Formula, Case, Theory, Restoring force on the SiF group at t = 58.77 fs [eV/Å], Restoring force on the SiF group at t = 71.03 fs [eV/Å], Restoring force on the SiF group at t = 84.41 fs [eV/Å]
"α-quartz SiO₂(0001), initially bare and closed by siloxane bridges, with 0.7 HF per nm² added", "recoil ejection of SiF from the surface, kick along the outward normal to the group SiF as a whole, which has 3 Si-O bonds to the surface and whose Si lies 1.52 Å below the highest atom, 1.44 nm² cell at 0 K, one trajectory after a recoil of 23.94 eV", r²SCAN molecular dynamics, 1.14, 0.63, 0.29